Simulation summary

crystal & symmetry & system & method & remark & result \\
\hline
MgCoB & P4/nmm & neutral antisite Co on the B sublattice, 24-atom cell, chemical potentials of the pure elements & r2SCAN+rVV10 & - & E_form 2.6 eV \\
YSiO (11-20) & R-3m & 3.8-Å-thick slab & r2SCAN & - & γ_surf 1.3 J/m^2 \\
L12-ordered AgCu3 (111) & - & 6.4-Å-thick slab & r2SCAN & - & work function Φ 4.8 eV \\
CsKCd2Sb2 & P-3m1 & Ag substituting for Cd, 1 in 8 & r2SCAN+D4 & doubtful: the moment doesn't fit the electron count, so bands are partly filled on this k-mesh & net spin magnetic moment per cell 0.555 Bohr magnetons; maximum local spin moment 0.045 Bohr magnetons \\
RuRh2 & I4/mmm & (001) surface, 11.3 Å film & r2SCAN+SOC & - & electronic density of states near the Fermi level (within about 0.2 eV) 1.104 states/eV per atom \\
YSc3C2S2 & P3m1 & neutral S vacancy (next to 6 Sc), 32-atom cell, from the pure elements & PBEsol & - & E_form 4.1 eV \\
ordered In0.5Ga0.5AlO3 (100) & C2/c & 8.0-Å-thick slab & HSE06 & - & avg. NN distance r_NN 1.810 Å; separation of the film's two opposite outermost atomic planes 7.090 Å; minimum nearest-neighbour distance 1.702 Å \\
AuAg2SiSe4 & I-42m & (100) surface, 8.7 Å film & r2SCAN & - & electronic density of states near the Fermi level (within about 0.2 eV) 0.367 states/eV per atom \\